formula; symmetry; functional; result
ScGaN2; Pmn21; PBEsol; "density ρ 4.689 g/cm^3; mean nearest-neighbour distance 1.980 Å; lattice constant a 3.337 Å; unit cell dimension b 5.908 Å; unit cell dimension c 5.127 Å; average bond length from Sc to its 4 closest atoms 2.085 Å"
ZrSiGeO6; P2, monoclinic; PBE; "density ρ 2.840 g/cm^3; mean nearest-neighbour distance 1.717 Å; lattice constant a 5.378 Å; unit cell dimension b 6.178 Å; unit cell dimension c 5.696 Å; angle β between the conventional lattice vectors a and c 117.2 degrees"